First-principles data

| Formula | System | Theory | Remark | Result |
|---|---|---|---|---|
| amorphous InGaZnO4 | O atom (bonded to 2 In and 1 Zn; 2.89 Å from the defect) at an O vacancy (charge +2; the missing O was bonded to 1 In, 1 Ga and 2 Zn; nearest metals Zn at 1.9 Å, Ga at 2.1 Å, Zn at 2.5 Å, In at 3.0 Å and Ga at 3.1 Å) | DFT-r2SCAN | such values missed their lab check; a learned potential made the glass | quadrupole coupling C_Q of ¹⁷O 4.86 MHz; field-gradient asymmetry η 0.89 |
| a-Ga2O3 | O atom (bonded to 3 Ga; 2.48 Å from the defect) at an O vacancy holding two H (charge +2; as one H on metal and a hydroxyl; the missing O was bonded to 3 Ga; nearest metals Ga at 1.8 Å, Ga at 1.8 Å, Ga at 2.6 Å, Ga at 3.1 Å and Ga at 3.5 Å) | LAK on r2SCAN geometries | such values missed their lab check; a learned potential made the glass | quadrupole coupling C_Q of ¹⁷O 5.41 MHz |